Computed values

At the PBEsol level, the (111) face of cubic Laves phase HfW2 shows a surface energy of 3.50 J/m2. According to r2SCAN, the (20-21) face of Pd5Pb (P6/mmm) (remark: perhaps lowered by a distortion) has a surface energy of 0.89 J/m2. According to r2SCAN, the (11-20) surface of La6MoSb2 (P-62m) has a surface energy of 0.70 J/m2. According to LDA, the (111) surface of Rb2BaSiO4 (C2/m) has a surface energy of 0.56 J/m2.